PrC₁₂Br₂ (Pmm2) by r²SCAN+rVV10 => formation energy -0.4 eV atom⁻¹
Mn(AsF6)2 (R-3) by r²SCAN+U+rVV10 => V/N 12 A^3/atom
Mg₂TaN₃ (C2/c) by r²SCAN => r2SCAN high-frequency relative permittivity 5.58
CaCoSi₂ (R3̄m) by r²SCAN => formation energy -0.5 eV atom⁻¹
MoCd8As15 (P1) by r²SCAN+rVV10 => volumetric mass density 5.95 g cm⁻³, E_compound − E_competing phases 178 meV atom⁻¹, cohesive energy of the solid 2.58 eV atom⁻¹
RbSrCl₃ (Pnma) by r²SCAN => magnetization M 0.0 μB per atom
MgNi3C (Pm-3m) by r²SCAN => V/N 11 A^3/atom
CaCo₇Si₃ (P4/nmm) by r²SCAN => B_0 89 GPa
Bi4Ge5BO17F (P1) by PBEsol => V/N 14 A^3/atom
Ba₄Pd₂SnO₈ (Immm) by HSE06 => formation energy -2.0 eV atom⁻¹
TaNbSi (Pnma) by r²SCAN => B_0 208 GPa
TaNiPd2 (I4/mmm) by r²SCAN => volumetric mass density 13.23 g cm⁻³, E_compound − E_competing phases 42 meV atom⁻¹, cohesive energy of the solid 5.60 eV atom⁻¹, D(E_F) 0.37 per eV per atom
Ca₂MoO₄ (Pbca), NSP calculation by r²SCAN => formation energy -2.7 eV atom⁻¹
Ni₇Te₄ (Immm) by r²SCAN => formation energy 0.0 eV atom⁻¹
HfP₂S₆ (P4₂/m) by r²SCAN+rVV10 => formation energy -0.8 eV atom⁻¹
MnSc₄AlNb₆O₂₄ (P1̄) by r²SCAN => formation energy -3.2 eV atom⁻¹
K₂PbOTe (P1̄), substitutional nitrogen impurity at the oxygen site by r²SCAN, against HSE06's band edges => donor depth below E_c 2.49 eV, depth of the impurity acceptor level above the top of the valence band 1.31 eV, deepest defect energy level (above the VBM or below the CBM, whichever is closer) 1.23 eV
lanthanum monoxide (Cmcm) by r²SCAN+rVV10 => formation energy -3.1 eV atom⁻¹
La₁₂BiMg₃Al₅Se₂₇ (P1), neutral selenium vacancy by r²SCAN => net magnetic moment of the vacancy supercell relative to the pristine supercell 0.00 μB
ordered LiBaAs₀.₅P₀.₅(101) slab (Pmmn) by r²SCAN => surface energy σ 0.6 J/m²
Mg₂Zr₃N₅(110) slab (I4/mmm) by PBEsol => work function φ 2.9 eV
Ag3NiF6 (P21/c) by r²SCAN+U => calculated band gap 0.3 eV
Hf6Zn6N (Fd-3m) by r²SCAN => formation energy -0.6 eV atom⁻¹
ZnGeP2 (P-42c), start: r²SCAN by GW (G0W0@r²SCAN) => calculated band gap 1.0 eV; vs experimental value: ZnGeP2 (chalcopyrite, I-42d): band gap = 2.2 eV (0 K, direct)
Ba₇Cu₈PtSi₁₆O₄₈ (P1) by HSE06 => E_compound − E_competing phases 24 meV atom⁻¹
BaHfW₂O₆ (Amm2) by G0W0@r²SCAN (with r²SCAN's spin-orbit coupling added) => calculated spin-orbit-corrected G0W0 minimum direct gap 2.09 eV, calculated minimum direct gap minus fundamental gap from G0W0 with spin-orbit coupling 0.00 eV
YZr₂N₃(110) slab (I4/mmm) by r²SCAN => work function φ 1.8 eV
CaBeBCN (P4/mbm) by r²SCAN => B_0 132 GPa
Co2IrPt (Cmcm) by r²SCAN => formation energy -0.1 eV atom⁻¹
Na₂LuBiTe₄ (Imma) by r²SCAN+rVV10 => V/N 31 A^3/atom
Ce₃O (P6₃22) by r²SCAN => modulus of rigidity 25 GPa, tensile modulus 61 GPa
Co₁₈Au₂₀Ge₃ (I4/mmm) by r²SCAN (remark: the magnetic order is undecided) => magnetization M 0.8 μB per atom